## TaV2Ge2 (P4/mbm)
DFT (LDA) results
DOS near EF (about ±0.2 eV): 0.875 states/eV per atom

## monoclinic SnReS4 (C2/m, No. 12), at 2 GPa
r2SCAN-L results
DOS near EF (about ±0.2 eV): 0.495 states/eV per atom
spin polarization near the Fermi level: 22.43 %
maximum atom-resolved spin moment: 0.662 μB

## trigonal TiV3Pb2Ge2 (P3m1, No. 156)
DFT-PBEsol results
DOS near EF (about ±0.2 eV): 0.706 states/eV per atom
spin polarization near the Fermi level: -2.21 %
maximum atom-resolved spin moment: 0.277 μB

## orthorhombic CoNiAl3 (Imm2, No. 44), -1% (100) biaxial strain
DFT (LDA) results
DOS near EF (about ±0.2 eV): 0.607 states/eV per atom